Simulation summary

compound	system	theory	remark	result
bare, unpassivated (001) surface of the monoclinic polymorph of HfO2	N atom (bonded to 2 C and Hf) of intact adsorbed HfCp(NMe2)3, surface coverage 0.95 nm⁻²	r2SCAN on r2SCAN+rVV10 geometries	the surface is metastable, as it has a lower form; partly dissociated, with a bond stretched by over 18%; a bond of the surface opens	ground-state q_Bader(N) -1.24 e; Bader atomic charge q(N) in the core-hole final state, hole charge counted -1.18 e; adsorbate's uptake of Bader electrons in response to core ionisation (overstates the charge transfer) 0.19
clean (10-10) surface of AlN	surface N atom (bonded to 3 Al, and to C of the adsorbate; 0.1 Å above the adsorbate-free surface's top heavy atom) beside intact adsorbed CF2, surface coverage 1.08 nm⁻²	r2SCAN on r2SCAN+rVV10 geometries	at best metastable, as a reacted form is lower	ground-state q_Bader(N) -1.95 e; Bader atomic charge q(N) in the core-hole final state, hole charge counted -1.55 e
clean (10-10) surface of GaN	N atom (bonded to N and O) of intact adsorbed N2O, surface coverage 1.01 nm⁻²	r2SCAN on r2SCAN+rVV10 geometries	less sure, as electrons probably drifted into a level that the hole pulls down	Bader atomic charge q(N) in the core-hole final state, hole charge counted -0.16 e; adsorbate's uptake of Bader electrons in response to core ionisation (overstates the charge transfer) 0.52